First-principles data

Rb2AuCuTe2 (C2/m) was studied in PET-OMAD-S (machine-learned potential), where its formation enthalpy equals -0.55 eV/atom.

Within HSE06 hybrid DFT, S5 Se3 Sn3 Ti1 (No. 156) (remark: doubtful: it includes the strain energy of another functional's geometry) is found to have a formation enthalpy of -0.60 eV/atom.

ordered AlAs₀.₂₅Sb₀.₇₅ (No. 115) was studied in TM, where its formation enthalpy equals -0.11 eV/atom.

Within HSE06 hybrid DFT, Ag1 Cd1 Ti1 Zn1 (No. 99) is found to have a formation enthalpy of -0.07 eV/atom.

Within PET-MAD-S 1.6 (machine-learned potential), Lu1 Mo1 N3 (No. 40) is found to have a formation enthalpy of -1.10 eV/atom.

Within DFT-LDA, S1 Se5 Sn3 (No. 156) is found to have a formation enthalpy of -0.36 eV/atom.

Be2 Mg2 S1 Se3 (No. 8) was studied in DFT (PBEsol), where its formation enthalpy equals -1.01 eV/atom.

C1 Hf1 In1 V1 (No. 164) was studied in MS-PBEl (remark: doubtful: it includes the strain energy of another functional's geometry), where its formation enthalpy equals -0.53 eV/atom.